Crystal	Symmetry	Case	Theory	Density of states within about 0.2 eV of the Fermi level [states/eV per atom]	Energy relative to the unstrained cell [meV/atom]	Uniaxial stress, positive in tension [GPa]
Nb7Ru	Im-3m, cubic	+4.5% axial strain in the [001] direction	HSE06 hybrid DFT	0.877	21.45	9.525